DFT results

With r²SCAN, we obtain for an O vacancy (charge +1; the missing O was bonded to 3 In and 1 Zn; nearest metals Zn at 2.0 Å, In at 2.1 Å, In at 2.5 Å, In at 3.0 Å and Zn at 3.6 Å) in amorphous In-Ga-Zn-O (In:Ga:Zn = 4:2:3) (remark: not checked against measurements; a learned potential made the glass; it may ionize in a larger cell; this form is never the stable one in HSE06) a standard deviation of the whole ESR pattern from In, Ga and H hyperfine splittings of 250.1 mT, a standard deviation of the whole ESR pattern from In, Ga and H hyperfine splittings (without the nucleus that adds most) of 44.7 mT and a participation ratio of the spin (as a share of a cell of about 170 atoms) of 0.091.
With LAK on r2SCAN geometries, we obtain for interstitial H (charge 0; as H on metal; nearest metals Zn at 1.8 Å, In at 2.4 Å, Zn at 2.5 Å, In at 2.9 Å and Ga at 3.2 Å) in amorphous InGaZnO4 of low density (5.53 g/cm³) (remark: not checked against measurements; a learned potential made the glass; this form is never the stable one in HSE06) a standard deviation of the whole ESR pattern from In, Ga and H hyperfine splittings of 21.2 mT, a standard deviation of the whole ESR pattern from In, Ga and H hyperfine splittings (without the nucleus that adds most) of 11.3 mT and a participation ratio of the spin (as a share of a cell of about 170 atoms) of 0.028.
Calculations on interstitial H (charge 0; as H on metal; nearest metals Zn at 1.7 Å, Zn at 1.8 Å, Zn at 2.5 Å, Zn at 3.1 Å and In at 3.3 Å) in amorphous indium zinc oxide with an atomic In:Zn ratio of 1:2 with LAK on r2SCAN geometries (remark: not checked against measurements; a learned potential made the glass; the structure isn't a minimum in HSE06; this form is never the stable one in HSE06) yield a standard deviation of the whole ESR pattern from In, Ga and H hyperfine splittings of 10.7 mT, a standard deviation of the whole ESR pattern from In, Ga and H hyperfine splittings (without the nucleus that adds most) of 8.8 mT and a participation ratio of the spin (as a share of a cell of about 160 atoms) of 0.102.
With r²SCAN, we obtain for an O vacancy (charge +1; the missing O was bonded to 4 Ga; nearest metals Ga at 1.8 Å, Ga at 2.2 Å, Ga at 2.2 Å, Ga at 2.3 Å and Ga at 3.4 Å) in amorphous Ga₂O₃ (remark: not checked against measurements; a learned potential made the glass; this form is never the stable one in HSE06) a standard deviation of the whole ESR pattern from In, Ga and H hyperfine splittings of 118.9 mT, a standard deviation of the whole ESR pattern from In, Ga and H hyperfine splittings (without the nucleus that adds most) of 4.1 mT and a participation ratio of the spin (as a share of a cell of about 180 atoms) of 0.025.
With LAK on r2SCAN geometries, we obtain for an O vacancy (charge +1; the missing O was bonded to 1 Ga and 2 Zn; nearest metals Zn at 1.8 Å, Ga at 1.9 Å, Zn at 2.3 Å, Zn at 3.5 Å and Zn at 3.6 Å) in amorphous In-Ga-Zn-O (In:Ga:Zn = 1:1:4) (remark: not checked against measurements; a learned potential made the glass; this form is never the stable one in HSE06) a standard deviation of the whole ESR pattern from In, Ga and H hyperfine splittings of 39.2 mT, a standard deviation of the whole ESR pattern from In, Ga and H hyperfine splittings (without the nucleus that adds most) of 5.0 mT and a participation ratio of the spin (as a share of a cell of about 160 atoms) of 0.056.
With r²SCAN, we obtain for an O vacancy holding one H (charge 0; as H on metal; the missing O was bonded to 2 Ga and 2 Zn; nearest metals Ga at 1.8 Å, Ga at 1.8 Å, Zn at 2.3 Å, Zn at 2.3 Å and Zn at 3.5 Å) in amorphous gallium zinc oxide with an atomic Ga:Zn ratio of 1:1 (remark: not checked against measurements; a learned potential made the glass; this form is never the stable one in HSE06) a standard deviation of the whole ESR pattern from In, Ga and H hyperfine splittings of 118.2 mT, a standard deviation of the whole ESR pattern from In, Ga and H hyperfine splittings (without the nucleus that adds most) of 2.7 mT and a participation ratio of the spin (as a share of a cell of about 160 atoms) of 0.029.
With LAK on r2SCAN geometries, we obtain for an O vacancy (charge +1; the missing O was bonded to 3 In; nearest metals In at 2.1 Å, In at 2.3 Å, In at 2.4 Å, In at 2.8 Å and Ga at 3.7 Å) in amorphous indium gallium oxide with an atomic In:Ga ratio of 3:1 (remark: not checked against measurements; a learned potential made the glass; it may ionize in a larger cell; this form is never the stable one in HSE06) a standard deviation of the whole ESR pattern from In, Ga and H hyperfine splittings of 145.3 mT, a standard deviation of the whole ESR pattern from In, Ga and H hyperfine splittings (without the nucleus that adds most) of 72.1 mT and a participation ratio of the spin (as a share of a cell of about 180 atoms) of 0.085.
Calculations on an O vacancy (charge +1; the missing O was bonded to 1 In and 2 Ga; nearest metals Ga at 2.0 Å, In at 2.1 Å, Ga at 2.6 Å, Ga at 2.9 Å and In at 3.6 Å) in amorphous indium gallium oxide with an atomic In:Ga ratio of 2:1 with HSE06 on r2SCAN geometries (remark: not checked against measurements; a learned potential made the glass; the structure isn't a minimum in HSE06; it may ionize in a larger cell; this form is never the stable one in HSE06) yield a standard deviation of the whole ESR pattern from In, Ga and H hyperfine splittings of 269.4 mT, a standard deviation of the whole ESR pattern from In, Ga and H hyperfine splittings (without the nucleus that adds most) of 65.4 mT and a participation ratio of the spin (as a share of a cell of about 180 atoms) of 0.066.
With HSE06 on r2SCAN geometries, we obtain for an O vacancy (charge +1; the missing O was bonded to 4 Ga; nearest metals Ga at 1.9 Å, Ga at 2.2 Å, Ga at 2.3 Å, Ga at 2.4 Å and Ga at 3.5 Å) in amorphous In-Ga oxide (In:Ga = 1:5) (remark: not checked against measurements; a learned potential made the glass; it may ionize in a larger cell; this form is never the stable one in HSE06) a standard deviation of the whole ESR pattern from In, Ga and H hyperfine splittings of 81.5 mT, a standard deviation of the whole ESR pattern from In, Ga and H hyperfine splittings (without the nucleus that adds most) of 20.1 mT and a participation ratio of the spin (as a share of a cell of about 180 atoms) of 0.033.
Calculations on interstitial H (charge 0; as H on metal; nearest metals Zn at 1.7 Å, In at 2.5 Å, Ga at 2.6 Å, In at 2.7 Å and In at 2.7 Å) in amorphous In-Ga-Zn-O (In:Ga:Zn = 2:1:1) with HSE06 on r2SCAN geometries (remark: not checked against measurements; a learned potential made the glass; this form is never the stable one in HSE06) yield a standard deviation of the whole ESR pattern from In, Ga and H hyperfine splittings of 21.5 mT, a standard deviation of the whole ESR pattern from In, Ga and H hyperfine splittings (without the nucleus that adds most) of 13.9 mT and a participation ratio of the spin (as a share of a cell of about 170 atoms) of 0.032.
Calculations on an O vacancy (charge +1; the missing O was bonded to 2 Ga; nearest metals Ga at 1.7 Å, Ga at 1.9 Å, Ga at 2.6 Å, In at 3.3 Å and In at 3.6 Å) in amorphous In-Ga oxide (In:Ga = 1:2) with LAK on r2SCAN geometries (remark: not checked against measurements; a learned potential made the glass; this form is never the stable one in HSE06) yield a standard deviation of the whole ESR pattern from In, Ga and H hyperfine splittings of 54.8 mT, a standard deviation of the whole ESR pattern from In, Ga and H hyperfine splittings (without the nucleus that adds most) of 29.5 mT and a participation ratio of the spin (as a share of a cell of about 180 atoms) of 0.044.
Calculations on an O vacancy (charge +1; the missing O was bonded to 1 Ga and 3 Zn; nearest metals Ga at 1.6 Å, Zn at 2.3 Å, Zn at 2.4 Å, Zn at 2.5 Å and Ga at 3.5 Å) in amorphous gallium zinc oxide with an atomic Ga:Zn ratio of 1:2 with r²SCAN (remark: not checked against measurements; a learned potential made the glass; this form is never the stable one in HSE06) yield a standard deviation of the whole ESR pattern from In, Ga and H hyperfine splittings of 73.0 mT, a standard deviation of the whole ESR pattern from In, Ga and H hyperfine splittings (without the nucleus that adds most) of 1.4 mT and a participation ratio of the spin (as a share of a cell of about 160 atoms) of 0.042.
Calculations on an O vacancy (charge +1; the missing O was bonded to 3 In; nearest metals In at 1.8 Å, In at 2.3 Å, In at 3.4 Å, In at 3.6 Å and In at 3.7 Å) in amorphous indium zinc oxide with an atomic In:Zn ratio of 2:1 with LAK on r2SCAN geometries (remark: not checked against measurements; a learned potential made the glass; it may ionize in a larger cell; this form is never the stable one in HSE06) yield a standard deviation of the whole ESR pattern from In, Ga and H hyperfine splittings of 383.0 mT, a standard deviation of the whole ESR pattern from In, Ga and H hyperfine splittings (without the nucleus that adds most) of 64.0 mT and a participation ratio of the spin (as a share of a cell of about 170 atoms) of 0.050.
Calculations on an O vacancy (charge +1; the missing O was bonded to 4 In; nearest metals In at 1.9 Å, In at 2.1 Å, In at 2.3 Å, In at 2.8 Å and Zn at 3.8 Å) in amorphous In-Ga-Zn oxide (In:Ga:Zn = 3:1:1) with LAK on r2SCAN geometries (remark: not checked against measurements; a learned potential made the glass; the structure isn't a minimum in HSE06; this form is never the stable one in HSE06) yield a standard deviation of the whole ESR pattern from In, Ga and H hyperfine splittings of 227.9 mT, a standard deviation of the whole ESR pattern from In, Ga and H hyperfine splittings (without the nucleus that adds most) of 86.6 mT and a participation ratio of the spin (as a share of a cell of about 170 atoms) of 0.058.
With r²SCAN, we obtain for an O vacancy (charge +1; the missing O was bonded to 1 In, 1 Ga and 1 Zn; nearest metals Ga at 1.9 Å, Zn at 2.0 Å, In at 2.9 Å, Ga at 3.1 Å and Ga at 3.2 Å) in amorphous In-Ga-Zn-O (In:Ga:Zn = 1:2:1) (remark: not checked against measurements; a learned potential made the glass; this form is never the stable one in HSE06) a standard deviation of the whole ESR pattern from In, Ga and H hyperfine splittings of 91.8 mT, a standard deviation of the whole ESR pattern from In, Ga and H hyperfine splittings (without the nucleus that adds most) of 7.9 mT and a participation ratio of the spin (as a share of a cell of about 170 atoms) of 0.032.
With LAK on r2SCAN geometries, we obtain for an O vacancy (charge +1; the missing O was bonded to 1 In, 1 Ga and 2 Zn; nearest metals Ga at 1.6 Å, Zn at 1.9 Å, Zn at 2.3 Å, In at 2.7 Å and Ga at 3.5 Å) in amorphous In-Ga-Zn oxide (In:Ga:Zn = 1:3:2) (remark: not checked against measurements; a learned potential made the glass; this form is never the stable one in HSE06) a standard deviation of the whole ESR pattern from In, Ga and H hyperfine splittings of 114.5 mT, a standard deviation of the whole ESR pattern from In, Ga and H hyperfine splittings (without the nucleus that adds most) of 6.4 mT and a participation ratio of the spin (as a share of a cell of about 170 atoms) of 0.032.
With r²SCAN, we obtain for an O vacancy holding two H (charge +1; as H2; the missing O was bonded to 2 In, 1 Ga and 1 Zn; nearest metals Ga at 2.0 Å, Zn at 2.6 Å, In at 2.8 Å, In at 3.1 Å and In at 3.6 Å) in amorphous In-Ga-Zn oxide (In:Ga:Zn = 3:2:1) (remark: not checked against measurements; a learned potential made the glass; it may ionize in a larger cell; this form is never the stable one in HSE06) a standard deviation of the whole ESR pattern from In, Ga and H hyperfine splittings of 120.0 mT, a standard deviation of the whole ESR pattern from In, Ga and H hyperfine splittings (without the nucleus that adds most) of 52.4 mT and a participation ratio of the spin (as a share of a cell of about 170 atoms) of 0.025.
Calculations on interstitial H (charge 0; as H on metal; nearest metals Zn at 1.7 Å, In at 2.5 Å, In at 2.7 Å, Zn at 2.9 Å and In at 3.1 Å) in amorphous In-Ga-Zn-O (In:Ga:Zn = 4:1:1) with LAK on r2SCAN geometries (remark: not checked against measurements; a learned potential made the glass; the structure isn't a minimum in HSE06; this form is never the stable one in HSE06) yield a standard deviation of the whole ESR pattern from In, Ga and H hyperfine splittings of 21.5 mT, a standard deviation of the whole ESR pattern from In, Ga and H hyperfine splittings (without the nucleus that adds most) of 14.2 mT and a participation ratio of the spin (as a share of a cell of about 170 atoms) of 0.030.
Calculations on an O vacancy (charge +1; the missing O was bonded to 2 Ga and 2 Zn; nearest metals Ga at 1.9 Å, Zn at 2.4 Å, Zn at 2.4 Å, Ga at 2.7 Å and Ga at 3.5 Å) in amorphous In-Ga-Zn-O (In:Ga:Zn = 1:3:6) with LAK on r2SCAN geometries (remark: not checked against measurements; a learned potential made the glass; this form is never the stable one in HSE06) yield a standard deviation of the whole ESR pattern from In, Ga and H hyperfine splittings of 105.1 mT, a standard deviation of the whole ESR pattern from In, Ga and H hyperfine splittings (without the nucleus that adds most) of 2.2 mT and a participation ratio of the spin (as a share of a cell of about 150 atoms) of 0.035.
Calculations on interstitial H (charge 0; as H on metal; nearest metals Zn at 1.6 Å, Zn at 1.9 Å, In at 2.4 Å, Zn at 3.1 Å and Zn at 3.2 Å) in amorphous In-Zn oxide (In:Zn = 1:1) with r²SCAN (remark: not checked against measurements; a learned potential made the glass; the structure isn't a minimum in HSE06; this form is never the stable one in HSE06) yield a standard deviation of the whole ESR pattern from In, Ga and H hyperfine splittings of 13.7 mT, a standard deviation of the whole ESR pattern from In, Ga and H hyperfine splittings (without the nucleus that adds most) of 11.0 mT and a participation ratio of the spin (as a share of a cell of about 160 atoms) of 0.081.
Calculations on interstitial H (charge 0; with a neutral H atom or a hole on O) in amorphous In-Ga-Zn-O (In:Ga:Zn = 2:1:3) with LAK on r2SCAN geometries (remark: not checked against measurements; a learned potential made the glass; such forms are almost never the stable ones; most sites ionize in HSE06) yield a standard deviation of the whole ESR pattern from In, Ga and H hyperfine splittings (mean over 4 sites) of 13.5 mT, a standard deviation of the whole ESR pattern from In, Ga and H hyperfine splittings (lowest of 4 sites) of 8.2 mT, a standard deviation of the whole ESR pattern from In, Ga and H hyperfine splittings (highest of 4 sites) of 17.0 mT and a scatter (1σ) of the standard deviation of the whole ESR pattern from In, Ga and H hyperfine splittings (over 4 sites) of 4.2 mT.
Calculations on an O vacancy (charge +1; the missing O was bonded to 2 Ga and 1 Zn; nearest metals Ga at 1.5 Å, Ga at 1.8 Å, Zn at 2.0 Å, In at 3.2 Å and Zn at 3.2 Å) in amorphous In-Ga-Zn-O (In:Ga:Zn = 1:1:2) with LAK on r2SCAN geometries (remark: not checked against measurements; a learned potential made the glass; the structure isn't a minimum in HSE06; this form is never the stable one in HSE06) yield a standard deviation of the whole ESR pattern from In, Ga and H hyperfine splittings of 50.5 mT, a standard deviation of the whole ESR pattern from In, Ga and H hyperfine splittings (without the nucleus that adds most) of 15.0 mT and a participation ratio of the spin (as a share of a cell of about 160 atoms) of 0.056.
With r²SCAN, we obtain for an O vacancy (charge +1; the missing O was bonded to 1 In, 1 Ga and 2 Zn; nearest metals Ga at 1.8 Å, In at 2.0 Å, Zn at 2.6 Å, Zn at 2.8 Å and Zn at 2.9 Å) in amorphous In-Ga-Zn-O (In:Ga:Zn = 3:1:2) (remark: not checked against measurements; a learned potential made the glass; the structure isn't a minimum in HSE06; this form is never the stable one in HSE06) a standard deviation of the whole ESR pattern from In, Ga and H hyperfine splittings of 98.1 mT, a standard deviation of the whole ESR pattern from In, Ga and H hyperfine splittings (without the nucleus that adds most) of 52.7 mT and a participation ratio of the spin (as a share of a cell of about 170 atoms) of 0.052.
Calculations on an O vacancy holding one H (charge 0; as H on metal; the missing O was bonded to 1 In, 1 Ga and 2 Zn; nearest metals Zn at 1.7 Å, Zn at 1.9 Å, Ga at 2.2 Å, In at 2.4 Å and Ga at 3.5 Å) in amorphous In-Ga-Zn-O (In:Ga:Zn = 1:4:1) with HSE06 on r2SCAN geometries (remark: not checked against measurements; a learned potential made the glass; this form is never the stable one in HSE06) yield a standard deviation of the whole ESR pattern from In, Ga and H hyperfine splittings of 72.7 mT, a standard deviation of the whole ESR pattern from In, Ga and H hyperfine splittings (without the nucleus that adds most) of 12.1 mT and a participation ratio of the spin (as a share of a cell of about 170 atoms) of 0.037.
Calculations on interstitial H (charge 0; as H on metal; nearest metals Zn at 1.7 Å, Zn at 1.7 Å, Zn at 2.5 Å, Zn at 2.9 Å and Zn at 3.0 Å) in amorphous In-Zn oxide (In:Zn = 1:5) with HSE06 on r2SCAN geometries (remark: not checked against measurements; a learned potential made the glass; the structure isn't a minimum in HSE06; this form is never the stable one in HSE06) yield a standard deviation of the whole ESR pattern from In, Ga and H hyperfine splittings of 12.7 mT, a standard deviation of the whole ESR pattern from In, Ga and H hyperfine splittings (without the nucleus that adds most) of 2.5 mT and a participation ratio of the spin (as a share of a cell of about 150 atoms) of 0.055.